DFT results

Within PBE+D3(BJ), NbSTe (P-6m2) (+3.6% shear, axes [1-100] and [0001]) is found to have a density of states N(E) averaged over approximately E<sub>F</sub> ± 0.2 eV of 1.148 states/eV per atom, a strain energy per atom of 1.016 meV per atom and a shear stress τ of 0.387 GPa.
Within GGA-PBEsol, Pb<sub>3</sub>CdSSe<sub>3</sub> (R3m) (+2% biaxial (0001) strain at constant perpendicular cell length) is found to have a mean nearest-neighbour distance of 2.970 Å, a shortest bond length from Cd to its first coordination sphere of 2.891 Å and a maximum distance from Cd to its first-shell neighbors of 2.891 Å.